Simulation summary

r²SCAN+rVV10 predicts that monoclinic LiTa₃O₈(110) with a cubic Ag(110) overlayer (remark: this method failed a lab check: work of separation) has a work of separation of 0.578 J/m². r²SCAN+rVV10 gives scheelite-type CaWO₄(001) with a Pb(001) overlayer (remark: this method failed a lab check: a work of adhesion's change between two substrates) a work of separation of 0.300 J/m², a work of adhesion (at most twice the metal's surface energy) of 0.298 J/m² and a contact angle of 111 degrees.